First-principles data

At the ωB97M-V//ωB97X-D3(BJ) level, gaseous SbCl(OEt) (name: chloro(ethoxo)antimony) (remark: not checked against measurements) shows an adiabatic electron affinity Eea of 1.54 eV.

According to optB88-vdW//rev-vdW-DF2, the reaction Al(C2H5)2(Cp)* → Al(C2H5)2* + (Cp)* on Al/Rh-terminated RhAl(110) (remark: this method puts whole depositions too far uphill) has a ΔE_rxn (species adsorbed separately) of 0.03 eV.

According to r²SCAN on HSE06 geometries, C at an interstitial site in monoclinic ZrO₂ [P2₁/c] (charge -1, spin 1/2, about C1 symmetry, nucleus: O with 4 Zr at 2.16 to 2.31 Å, 2.69 Å from the atom with the most spin) (remark: this charge is never the stable one) has an e²qQ/h for ¹⁷O of 0.87 MHz and a net unpaired spin inside the atomic Voronoi polyhedron of 0.042 electrons.

At the r2SCAN level, a F-for-O substitution in rhombohedral zinc indium gallium oxide ZnInGaO₄ [R3m] (ordered model, (1 Ga + 3 Zn)-coordinated O site, charge +1) shows a minimum principal value of the onsite force-constant tensor Φii of the fluorine atom of 3.5 eV/Å², a middle eigenvalue of the on-site force-constant matrix of F of 5.8 eV/Å² and an on-site force constant of F along the stiffest direction of 5.8 eV/Å².

At the r2SCAN level, Rh(111) under a methylated silica monolayer that faces it with 2 metal-bound oxygens and 2 hydroxyl groups per Si8O12 cell (a model of a low-k dielectric) (remark: not checked against measurements; an idealized interface; one of the cells came out magnetic) shows an energy gained as the hydroxylated monolayer bonds to the metal and releases H2 (positive if favorable) of 0.082 J/m².

According to B2GP-PLYP-D3(BJ)//ωB97X-D3(BJ), gaseous AlCl2(NMe2) (name: dichloro(dimethylamido)aluminium) has an IP_vert of 8.89 eV.

At the HSE06 level, oxygen vacancy near the a-Al₂O₃/a-InGaZn₄O₇ interface (6.7 Å into the amorphous InGaZn4O7 from interface 2, total charge +1, reaction: H in the O vacancy → the vacancy + H on a nearby anion) (remark: one path at one site in one model; not checked against measurements) shows a forward barrier height of 1.44 eV.

According to r²SCAN+rVV10, Al,F-codoped polar orthorhombic HfO₂ (Pca2₁) with Al on 12.5% of cation sites and F on 6.25% of anion sites (stress-free, one quasi-random Hf28Al4O60F4 cell, lowest unconstrained path found for polarization reversal in 32 formula units) (remark: a more distorted form of the stress-free polar phase is lower) has an average volume per cation in the transition-state structure of 33.18 Å³ and a calculated band gap Eg (at the transition state) of 4.96 eV.

According to r²SCAN+rVV10, one Xe atom in amorphous SiN:H containing 20 at.% hydrogen (modeled as Si₄₄N₆₂H₂₆) (at one cell's bottleneck, in a ring of 8 Si and 8 N atoms, centred 1.27 Å from the nearest atom of the undisturbed glass, closest contact Xe to H 2.46 Å, at the transition state) (remark: the glass is a bond-switching model) has a harmonic wavenumber ν̃ of the highest-frequency guest mode in a rigid glass matrix of 210 cm⁻¹ and a 2nd highest harmonic normal-mode frequency of the gas species with the glass network fixed of 140 cm⁻¹.

According to CCSD(T)//ωB97X-D3(BJ), the gas-phase dissociative ionization e⁻ + nPrNH2 → C2H5⁺ + CH2NH2 + 2 e⁻ (parent molecule: propylamine) has a thermodynamic threshold (T = 0 K) of 11.54 eV.

At the HSE06-D3(BJ)//r²SCAN+rVV10 level, a neutral Sb atom on Si's site in clean Si(001)-2×1 with its top two layers of Ge (2.36 nm² cell) (remark: r2SCAN+rVV10 missed its lab check; its electronic state is in doubt; may include the trapping of the dopant's carrier) shows an E_seg(9→3), inter-row site, negative = favourable of -0.45 eV, a segregation energy from the ninth to the fourth atomic layer (between the dimer rows), negative if favourable of -0.38 eV, a ΔE(9→4) under a dimer row, negative when favorable of -0.19 eV and an E_seg(9→6), negative = favourable of -0.20 eV.

At the r2SCAN level, an O vacancy with added H near the interface of amorphous SiO2 on amorphous InGaZnO4 (model 2) (3.2 Å into the amorphous InGaZnO4 from interface 1) (remark: one site in one model; a metastable level in HSE06; the glass itself may hold the carrier; the passivant doesn't stay bonded at the defect; includes a wider rearrangement of the stack; the same calculation in HSE06 missed its lab check) shows a thermodynamic transition level ε(+2/+1) relative to the valence band maximum of amorphous InGaZnO₄ of 0.52 eV.

According to HSE06-D3(BJ)//r²SCAN+rVV10, the reaction Zn* + 2 F* + 2 NMe3(g) → Zn vacancy + ZnF2(NMe3)2(g) at a top Zn atom (originally bonded to 4 F and 1 O) on fluorinated wurtzite ZnO(10-10), with 11.9 F per nm² (1.34 nm² cell) (remark: not checked against measurements; the surface is metastable, as it has a lower form) has a total reaction energy per atom removed of 0.61 eV.

According to RPBE on rescaled r²SCAN geometries, the C-O pair (interstitial C and interstitial O) in cubic Cu [Fm3̄m] (108-site supercell, 4.34 Å apart, sharing no host neighbours, C beside 6 Cu, O beside 6 Cu) (remark: not checked against measurements; may not be converged with the k-mesh) has an Eb (positive if bound) of 0.002 eV.

According to transition-state theory on ωB97M-V//r²SCAN+rVV10 with a CCSD(T) cluster correction, the reaction O-SiHMe2* + H2O → O-SiMe2(OH)* + H2 (co-reactant's ligand exchange; following O-H* + SiH2Me2 → O-SiHMe2* + H2; the grafted Si is bonded to one O of the surface) on amorphous SiO₂ with 4.1×10¹⁴ OH/cm² (1.45 nm² cell) (remark: r2SCAN+rVV10 missed its lab check on barriers; one patch of a glass that a learned potential made) has a log10 k (s⁻¹) for barrier crossing from the adsorbed state, 300 °C of -2.1 and a log10 k (s⁻¹) for barrier crossing from the adsorbed state, 400 °C of -0.3.

At the r2SCAN level, a vacancy of O next to a vacancy of Si in ZrSiO4 [I41/amd] (in its lowest form at each charge) (remark: not checked against measurements) shows a minimum principal component of the elastic dipole tensor, charge state -2, Fermi level at the valence band maximum (positive for expansion) of 4.2 eV, a middle eigenvalue of the elastic dipole tensor, charge state -2, EF at the valence band maximum (positive for lattice expansion) of 6.7 eV and a maximum principal elastic dipole, charge -2, EF − E_VBM = 0 (positive for expansion) of 15.5 eV.

At the r²SCAN+rVV10//rev-vdW-DF2 level, CF₄_ads on molybdenum (110) (remark: the same calculation in rev-vdW-DF2 missed its lab check) shows an E_ads (negative if bound) of -0.20 eV and an E_form (ref. HF(g), CH₄(g), H₂(g)) of 2.32 eV.

According to HSE06 (partly with r²SCAN force constants) + T-matrix and Boltzmann transport, a substitutional Se dopant in Ge (charge +1, 1 unpaired electron, no free-carrier scattering, 1e20 defects/cm³) (remark: the same calculation in r2SCAN missed its lab check on dopants that give free carriers; leaves out scattering by the defect's spin or reorientation; from a small supercell, whose images affect the defect strongly) has an average inverse relaxation time for phonon-defect scattering at 0.5 THz (force-constant change ΔK only) of 0.097 ns⁻¹, an average inverse relaxation time for phonon-defect scattering at 1 THz (force-constant change ΔK only) of 1.9 ns⁻¹, an average inverse relaxation time for phonon-defect scattering at 1.5 THz (force-constant change ΔK only) of 16 ns⁻¹, an average inverse relaxation time for phonon-defect scattering at 2 THz (force-constant change ΔK only) of 68 ns⁻¹, an average inverse relaxation time for phonon-defect scattering at 3 THz (force-constant change ΔK only) of 28 ns⁻¹ and an average inverse relaxation time for phonon-defect scattering at 4 THz (force-constant change ΔK only) of 21 ns⁻¹.

At the B3LYP-D4/C-PCM level, the second intermediate in the aqueous cleavage of the Si-N bond of SiF3-NHSiH3 (a cluster model of silicon nitride) by H3PO4 (3 further explicit waters, etchant at 1 mol/L, associative path; at this point: adduct) shows a Si–N distance to the leaving group of 1.947 angstrom, a silicon–oxygen distance in the new bond of 1.648 angstrom and an angle between the newly formed bond and the leaving-group bond of 92 deg.

At the HSE06 level, a P monovacancy in indium phosphide InP (net spin 0 μB at charge +1 and 1 μB at charge 0) (remark: one charge is never the lowest (negative U)) shows a donor level (1+/0) above Ev of 1.22 eV and a donor level (1+/0) below Ec of 0.13 eV.

According to LAK on r²SCAN geometries, an O atom (bonded to 2 In and 1 Ga; to 3 In and 1 Ga without the defect; 3.38 Å from the defect) at interstitial H (charge -1; as a hydroxyl; nearest metals Zn at 2.5 Å, Zn at 2.6 Å, Ga at 2.7 Å, In at 2.8 Å and Ga at 3.0 Å) in In-Ga-Zn oxide (amorphous, 2:1:1 metal atomic ratio) (remark: such values missed their lab check; a learned potential made the glass; the structure isn't a minimum in HSE06; metals trap two of the electrons, and in HSE06 such forms are almost never as stable as charge +1; includes a lasting rearrangement of the glass) has a C_Q(¹⁷O) of 3.75 MHz.

At the r2SCAN level, H_i near the o-Hf₀.₅Zr₀.₅O₂(100)/a-SiO₂ interface (2.7 Å into the amorphous SiO2 from interface 2, bonded to 1 O at charge +1, bonded to 1 Si + 1 Zr at charge -1, Fermi level at the VBM of orthorhombic Hf0.5Zr0.5O2, against H2 molecules) (remark: one site in one model; its depth differs with its charge; not checked against measurements) shows a ΔHf (q = -1) of 3.79 eV.

At the r²SCAN+rVV10 level, one He atom in amorphous SiBCN with 8% H (modelled as Si28B24N54C8H10) (at one cell's bottleneck, in a ring of 5 Si, 2 B and 7 N atoms, centred 1.64 Å from the nearest atom of the undisturbed glass, closest contact He to H 1.75 Å, at the transition state) (remark: the glass is a bond-switching model) shows a harmonic wavenumber ν̃ of the highest-frequency guest mode in a rigid glass matrix of 450 cm⁻¹ and a 2nd highest harmonic normal-mode frequency of the gas species with the glass network fixed of 300 cm⁻¹.

At the ωB97X-D3(BJ) level, gaseous MoH2 (name: molybdenum dihydride) shows a harm. freq. (mode 1/3, ascending) of 587 cm⁻¹, a harm. freq. (mode 2/3, ascending) of 1824 cm⁻¹ and a harm. freq. (mode 3/3, ascending) of 1847 cm⁻¹.

According to ωB97M-V//ωB97X-D3(BJ), the electron-induced loss of a singly charged iodine cation from gas-phase SiHClI leaving neutral SiHCl and 2 free electrons (remark: not checked against measurements) has a thermodynamic threshold (T = 0 K) of 12.03 eV.

At the B2GP-PLYP-D3(BJ)//ωB97X-D3(BJ) level, the gas-phase dissociative ionization e⁻ + BCl(OMe) → BCl + OCH3⁺ (rearranged) + 2 e⁻ (remark: not checked against measurements) shows a thermodynamic threshold (T = 0 K) of 11.42 eV.

According to r²SCAN-D4/SMD//B3LYP-D4 with no outer waters, the aqueous conversion of [B(H2PO4)(OH)2] (trigonal planar, singlet, ligand bound by 1 phosphoryl O, protonated at phosphoryl O ×2) to [B(H2PO4)(OH)2(H2O)] (tetrahedral, singlet, ligand bound by 1 phosphoryl O, protonated at phosphoryl O ×2) (balanced by liquid water; ligand, in any protonation state: phosphate) (remark: not checked against measurements) has a ΔG°(25 °C) of 22.9 kJ/mol.

According to r2SCAN, a Zn atom (bonded to 4 O; 2.90 Å from the defect) at an O vacancy (charge +2; the missing O was bonded to 3 In and 1 Zn; nearest metals In at 2.4 Å, In at 2.4 Å, In at 2.4 Å, Zn at 2.9 Å and In at 3.2 Å) in In-Ga-Zn oxide (amorphous, 3:1:2 metal atomic ratio) (remark: such values missed their lab check; a learned potential made the glass) has a ⁶⁷Zn quadrupolar coupling constant C_Q of -23.1 MHz and a quadrupolar asymmetry parameter ηQ of 0.39.

At the RPBE level, O at an interstitial site in cubic Nb [Im3̄m] (remark: not checked against measurements) shows a site energy of O relative to its most favourable site, E_f − E_f,min of 0.00 eV.

At the r²SCAN+rVV10 level, the reaction Na-O + H2O → Na-OH + H-O of one molecule with one Na-O bond in amorphous phase of Na₂Si₂O₅ (at one 2.2 Å bond picked for a low transition state and for a low product, with the attacked Na bonded to 3 O, and the leaving O to 1 Si and 2 Na at angles of 87° and 145° to the bond) (remark: this method missed its lab check on reaction energies; a learned potential made the glass; other bonds change too; the search is unsure in glasses with a metal; the product is barely a minimum) shows a ΔE_rxn (vs. free molecule + empty glass, negative = favourable) of -1.05 eV.

At the transition-state theory on r²SCAN+rVV10 level, the reaction Hf(NMe2)4 → C8H23HfN4* + H* (by C-H scission; Hf(NMe2)4 = tetrakis(dimethylamido)hafnium) at a full inhibitor layer of acetic acid (bound by AcOH → C2H3O2* + ½ H2; 6.8 per nm²), less one molecule per cell, on clean Co(0001) surface (1.47 nm² cell, gas at 10 Pa) (remark: not checked against measurements; a product has no bond to the surface, and might desorb; an unconfirmed saddle; assumes that the H is carried off; with estimated vibrations) shows a log10 of net reaction events per site per second at 150 °C, disregarding competing reactions of -14.8, a log10 of net reaction events per site per second at 250 °C, disregarding competing reactions of -13.0 and a log10 of net reaction events per site per second at 350 °C, disregarding competing reactions of -11.8.

At the rev-vdW-DF2 level, CH₃N(a) → CH₂N(a) + H(a) on the Si-terminated (111) face of TiSi₂, Strukturbericht C54 shows a C–H distance in the transition state, breaking bond of 1.67 angstrom, an absolute value of the transition-state imaginary frequency, frozen slab of 891 cm⁻¹, a Bader charge on the adsorbate in the transition state (net) of -1.68 e and a zero-point vibrational energy correction to the forward reaction barrier of -0.15 eV.